- Cs5TlSc2(BO3)4 [P-1]: DFT-r2SCAN atomic volume 19.0 A^3/atom
- Ti4N3 [C2/m], (31-1) surface: DFT-r2SCAN E_surf 1.70 J/m2